Simulation summary

GGA-PBEsol predicts that EuI3 [P63/m] has a density of states within about 0.2 eV of the Fermi energy of 2.083 states/eV per atom, a spin polarization near the Fermi level of 84.28 % and a largest local spin magnetic moment μ_spin of 6.372 Bohr magnetons.
SCAN predicts that Y2Zr6SO [Fm-3m] has a density of states within about 0.2 eV of the Fermi energy of 0.619 states/eV per atom.
rev-vdW-DF2 predicts that SnSiTe3 [P-31m] (-0.75% biaxial strain parallel to (0001)) has a density of states within about 0.2 eV of the Fermi energy of 0.402 states/eV per atom, a strain-induced change in total energy of 0.756 meV/atom and a mean biaxial stress (tension positive) of -0.501 GPa.
GGA-PBEsol predicts that BaVH6 [R-3] has a density of states within about 0.2 eV of the Fermi energy of 0.758 states/eV per atom, a spin polarization near the Fermi level of 94.09 % and a largest local spin magnetic moment μ_spin of 1.105 Bohr magnetons.
TM predicts that MoCr2C [Cmcm] (-0.75% uniaxial strain along [100]) has a density of states within about 0.2 eV of the Fermi energy of 0.733 states/eV per atom.
r²SCAN predicts that Fe5Co2Pt2Ni [P4mm] (+2.4% biaxial strain parallel to (100)) has a density of states within about 0.2 eV of the Fermi energy of 0.626 states/eV per atom, a spin polarization near the Fermi level of -56.05 % and a largest local spin magnetic moment μ_spin of 3.208 Bohr magnetons.
SOGGA gives Fe6BN2 [P-31m] (at a pressure of 15 GPa) a density of states within about 0.2 eV of the Fermi energy of 1.126 states/eV per atom, a spin polarization near the Fermi level of -46.16 % and a largest local spin magnetic moment μ_spin of 1.341 Bohr magnetons.
r2SCAN-L gives Zr2Hf2Ge3 [C2/m] (on the lattice of Zr2Ti2Ge3) a density of states within about 0.2 eV of the Fermi energy of 0.491 states/eV per atom.
SCAN gives BaRhRuSn2 [P4/nmm] (remark: doubtful: the k-mesh, or the interpolation on it, may be too coarse) a density of states within about 0.2 eV of the Fermi energy of 0.679 states/eV per atom.
DFT-LDA gives W2NbGe2 [P4/mbm] (on the lattice of Hf2NbGe2) a density of states within about 0.2 eV of the Fermi energy of 0.887 states/eV per atom.
SCAN predicts that Ta2Mo2AgCu3 [P4mm] has a density of states within about 0.2 eV of the Fermi energy of 0.780 states/eV per atom.
GGA-PBEsol gives V2Pt3Zn [P4/mmm] (-0.8% biaxial strain parallel to (110)) a density of states within about 0.2 eV of the Fermi energy of 0.588 states/eV per atom, a strain-induced change in total energy of 2.174 meV/atom and a mean biaxial stress (tension positive) of -2.708 GPa.
GGA-PBEsol gives Nb2Ir3 [I4/mmm] a density of states within about 0.2 eV of the Fermi energy of 0.890 states/eV per atom.
GGA-PBEsol predicts that CoRhPtNi [Pmmm] has a density of states within about 0.2 eV of the Fermi energy of 1.264 states/eV per atom, an average band velocity magnitude at E_F of 3.147 10⁵ m/s, a spin polarization near the Fermi level of -30.35 % and a largest local spin magnetic moment μ_spin of 1.874 Bohr magnetons.
OFR2 gives HfAuGeSi [P4/nmm] (at the lattice parameters of HfCuGeSi) a density of states within about 0.2 eV of the Fermi energy of 0.367 states/eV per atom.
r²SCAN predicts that PtCoNi [P3m1] has a density of states within about 0.2 eV of the Fermi energy of 0.981 states/eV per atom, a spin polarization near the Fermi level of -66.07 % and a largest local spin magnetic moment μ_spin of 2.109 Bohr magnetons.